Calculated properties

r2SCAN run on wurtzite GaN with Sc on 45.8% of the cation sites, stress-free, one quasi-random Ga26Sc22N48 cell, single domain (remark: not checked against measurements) finished: piezoelectric constant e33 = 2.08 C/m², piezoelectric constant e31 = -0.55 C/m², piezoelectric constant e15 = -0.20 C/m², piezoelectric constant e31,f of a clamped film = -1.95 C/m²